Ba2TlNbO6 in R-3
functional: r²SCANh
computed largest Eg near the Fermi energy: 3.526 eV
computed E_LUMO − E_HOMO: 3.526 eV

CoN2O2I in Pnma, S on the N site (S_N) (site 1 of 2), 1 in 16
functional: HSE06+D3(BJ)
remark: doubtful: the cells may be in different spin or electronic states, so their differences needn't come from the stated change
computed largest Eg near the Fermi energy: 1.493 eV
computed E_LUMO − E_HOMO: 1.493 eV
maximum site-projected spin moment: 1.684 μ_B

MgHN in Ama2, C on the N site (C_N), 1 in 16
functional: DD-r²SCANH
remark: doubtful
computed largest Eg near the Fermi energy: 3.376 eV

BaBr2F8 in I-4, Cl on the F site (Cl_F) (site 2 of 4), 1 in 32
functional: HSE06
computed largest Eg near the Fermi energy: 4.772 eV
computed E_LUMO − E_HOMO: 4.772 eV